C$_5$MoSi$_3$V (P3m1) / PET-MAD-S 1.6 (machine-learned potential) / C$_{44}$: 72.46 GPa / VRH Poisson's ratio: 0.284 / longitudinal sound velocity v$_l$ (polycrystalline): 8.999 km s⁻¹ / shear sound speed (polycrystalline): 4.942 km s⁻¹ / Debye temperature from elastic constants: 736.1 K
Br$_2$FeH$_4$O$_2$ (C2/m) / PBEsol / density: 3.460 g/cc / mean distance to the closest neighbouring atom: 1.393 Å / lattice parameter a: 7.762 Å / b-axis length: 8.613 Å / cell length c: 3.669 Å / interaxial angle β in the conventional cell: 100.0 deg
BaCu$_2$O$_2$ (I4$_1$/amd), (110) plane strained biaxially by +3% / PET-OMAD-S (machine-learned potential) / E$_{strain}$: 8.847 meV atom⁻¹ / mean in-plane stress σ$_∥$ (positive = tensile): 2.813 GPa
Nb$_3$Se$_{10}$V (Pm), (001) plane strained biaxially by +1% / r2SCAN+D3(BJ) (remark: doubtful: the gap is so narrow that the bands may be crossed or inverted) / theoretical E$_{gap}$: 0.05 eV
AgSnGe2Te4 (P2/m) / r2SCAN / heat of formation: -0.08 eV/atom
CdGeO$_4$Tl$_2$ (I$\bar{4}$) / HSE06 (remark: doubtful: it relaxed to a cell whose proportions differ from the given one's by over 8%) / heat of formation: -1.17 eV/atom
Pb2VO4 (I4/mmm), on the lattice of Ba2VO4 / PBEsol / magnetization M: 0.13 μ_B/atom
ScIn3AlN5 (Imm2) / HSE06 / longest N bond length in the first coordination shell: 2.154 Å
MgO$_4$Sr (C2), +1.5% (100) biaxial strain, out-of-plane dimension fixed / MACE-MPA-0 (machine-learned potential) / E$_{strain}$: 3.715 meV atom⁻¹ / mean in-plane stress σ$_∥$ (positive = tensile): 3.021 GPa
Ba$_2$Lu$_2$O$_5$ (C2/m) / vdW-DF2 / CBM effective mass: 0.42 m0
BaNiTe2O8 (R-3) / MS0 / cell volume per atom: 14.9 Å³/atom
AlPd$_7$ (I4/mmm) / GFN1-xTB (tight binding) / Hill shear modulus: 23.66 GPa / isotropic Young's modulus in the Voigt–Reuss–Hill (VRH) scheme: 67.10 GPa / C$_{11}$: 148.1 GPa / C$_{12}$: 134.2 GPa / C$_{13}$: 126.2 GPa / C$_{33}$: 154.4 GPa